With r²SCAN+rVV10, we obtain for CuInHfTe3 (No. 63) an electron density of states mass of 0.87 m_e, an effective density of conduction states at 300 K of 2e+19 per cm³, a distance to the next conduction band of 0.00 eV, a hole mass of 0.29 m_e, a hole density of states mass of 0.59 m_e and an effective density of valence states at 300 K of 1.1e+19 per cm³.
Calculations on C11H9BrN2O2 (No. 2) with r²SCAN+rVV10 yield an electron density of states mass of 5.6 m_e, an effective density of conduction states at 300 K of 3.3e+20 per cm³, a distance to the next conduction band of 0.11 eV, a hole mass of 5.8 m_e, a hole density of states mass of 6.2 m_e and an effective density of valence states at 300 K of 3.9e+20 per cm³.
Calculations on CuC10N4H4S4Cl2 (P-1) with r²SCAN+rVV10 yield an electron density of states mass of 14 m_e, an effective density of conduction states at 300 K of 1.3e+21 per cm³, a distance to the next conduction band of its spin of 0.98 eV, a hole mass of 8.9 m_e, a hole density of states mass of 8.0 m_e and an effective density of valence states at 300 K of 5.7e+20 per cm³.
Calculations on CsRbRhF6 (No. 156) with DFT-r2SCAN yield an electron density of states mass of 19 m_e, an effective density of conduction states at 300 K of 2.1e+21 per cm³, a distance to the next conduction band of its spin of 2.21 eV, a hole mass of 32 m_e, a hole density of states mass of 23 m_e and an effective density of valence states at 300 K of 2.9e+21 per cm³.